DFT results

Within PBEsol, the Ta-site vacancy at the Si/Ta-terminated surface of the CuAl2-type Ta2Si(101) slab (ideal bulk truncation, energetically most favorable termination) (remark: not checked against measurements; this ideal face wouldn't be stable in equilibrium) is found to have an effective formation energy at 300 °C relative to the stoichiometric bulk crystal of 0.21 eV.

the gas-phase dissociation Ni(acac)2 → Ni(acac) + acac (acac: acetylacetonato) was studied in ωB97M-V//ωB97X-D3(BJ) (remark: not checked against measurements; a ground state's spin is unsure; spin-contaminated), where its bond dissociation energy at 0 K equals 3.74 eV.

An In atom (bonded to 3 C, and to 3 Ir of the surface) of intact adsorbed InMe3 on Ir(111), with a quarter layer of O in fcc hollows (2×2) (coverage 0.98 per nm²) was studied in r²SCAN on r²SCAN+rVV10 geometries (remark: at best metastable, as a reacted form is lower), where its ground-state Bader charge of In equals 1.14 e, its In Bader charge (core-hole state, incl. hole charge) equals 1.43 e and its adsorbate Bader electron gain in the core-hole state (overstates charge transfer) equals 0.58.

Sb on Al's site in ScAl7N8 [Cm] (an ordered alloy, on the 2a site with 4 N neighbours at a mean 1.91 Å) was studied in DD-RSH-CAM (remark: a further charge may be stable), where its highest stable charge state equals 2 e.

the gas-phase dissociation GaMe(O2CH)⁺ → Ga(O2CH) + CH3⁺ was studied in ωB97M-V//ωB97X-D3(BJ) (remark: not checked against measurements), where its ΔE_diss(0 K) equals 4.08 eV.

The reaction Ru(chd)(CO)3 → RuC8H7O2* + H* + CO* (in which further bonds part too; Ru(chd)(CO)3 = tricarbonyl(1,3-cyclohexadiene)ruthenium) on bare Cu(111) (0.88 nm² cell) was studied in r²SCAN+rVV10, where its C–H separation at the saddle point for the bond that breaks equals 1.79 angstrom and its lower bound on the saddle-point imaginary frequency equals 669 cm⁻¹.

Within HSE06, threefold-coordinated Si atom bonded to two Si and one O, close to the interface of HfO2/SiO2 on Si(001) (interface 4 (lower Si(001) face in contact with SiO2), 0.5 Å into the Si) (remark: one site in one model; shallow levels aren't counted) is found to have a q(EF = E_VBM), Si of 1 e and a thermodynamically stable charge state for EF at the Si CBM of -1 e.

Within r²SCAN+rVV10, N2H4 adsorbed on a free monolayer of h-BN (coverage 0.74 per nm², intact) (remark: not checked against measurements) is found to have an adsorbate binding energy Eb (more negative = stronger binding) of -0.24 eV.